Calculated properties

crystal & symmetry & case & theory & remark & maximum zone-center phonon frequency (no LO-TO splitting) [cm⁻¹] \\
\hline
HgSnBiAs & I2₁2₁2₁, #24 & - & r2SCAN meta-GGA & without LO-TO splitting & 195 \\
K2CaZrS4 & P2/m & - & r2SCAN meta-GGA & without LO-TO splitting & 309 \\
Ca₂Rh₃Li & R-3m, #166 & - & PET-OMat-S (machine-learned potential) & without LO-TO splitting & 408 \\
Ba₂MgH₆ & P-3m1, #164 & - & r2SCAN meta-GGA & without LO-TO splitting & 1231 \\
CsLiGeF₆ & P312, #149 & - & HSE06 hybrid DFT & without LO-TO splitting & 614 \\
Na₂YSbO₄ & P2/m, #10 & - & DFT (PBEsol) & without LO-TO splitting & 474 \\
SrRu₂GeAs & I4mm, #107 & (001)-plane biaxial strain: +2% & DFT (PBEsol) & without LO-TO splitting & 269 \\
Cu₂VTeS₃ & Cm, #8 & (001)-plane biaxial strain: +1.5% & r2SCAN+D3(BJ) & without LO-TO splitting & 470 \\
KLiMgS2 & I-4m2 & - & PET-OMAD-S (machine-learned potential) & without LO-TO splitting & 418 \\
Nb5Ni & Cmmm & +1% biaxial strain in the (001) plane & r2SCAN meta-GGA & without LO-TO splitting & 247 \\
BaSrPb₂O₆ & Imm2, #44 & - & r2SCAN meta-GGA & without LO-TO splitting & 617 \\
rock-salt chromium monocarbide & - & (110)-plane biaxial strain: +1.6% & PET-OMat-S (machine-learned potential) & without LO-TO splitting & 397 \\
IrPdCuAl & F-43m, #216 & uniaxial [110] strain of +1%, laterally clamped & MACE-MPA-0 (machine-learned potential) & without LO-TO splitting & 256 \\
ScBr2Cl & P1 & - & rVV10 & without LO-TO splitting & 314 \\
KClF2 & C2/m & - & PET-MAD-S 1.6+D3(BJ) (machine-learned potential) & doubtful: it relaxed to a cell whose proportions differ from the given one's by over 8%; without LO-TO splitting & 464 \\
Sr6Ca2N4Se & R3m & +1.6% biaxial strain in the (0001) plane & r2SCAN meta-GGA & without LO-TO splitting & 426 \\